compound & system & method & remark & result \\
\hline
amorphous InGaZnO4 of low density (5.53 g/cm³) & O atom (neighbours Zn at 1.84 Å (which has 4 O), Zn at 1.87 Å (4 O), In at 2.11 Å (5 O)), defect-free, quenched sample 3, 1 eV broadening, energy scale calibrated to ZnO's measured peak & LAK with a full core hole on r²SCAN geometries & such values missed their lab check; a learned potential made the glass & onset energy of the oxygen K-edge NEXAFS spectrum at the 0.25 Mb level 531.38 eV; O K-edge XAS intensity-weighted average energy (IWAE, 528–548 eV) 538.64 eV; E$_{peak}$ (O K-edge XAS, peak 1 of 5) 533.1 eV; O K-edge photoabsorption peak location (no. 2 of 5) 536.6 eV; O K-edge absorption peak energy (3rd of 5 peaks) 538.8 eV; O K-edge XANES peak energy (peak 4 of 5) 544.4 eV \\
H in place of one Al atom 4.2 Å below the Al/Ni-terminated NiAl(110) surface & H sits at the side of the vacancy, whose formation is included & RPBE on rescaled rev-vdW-DF2 geometries & the same calculation in rev-vdW-DF2 missed its lab check on pure metals & substitution energy (H taken from gaseous ½ H2, Al returned to solid Al) 2.59 eV \\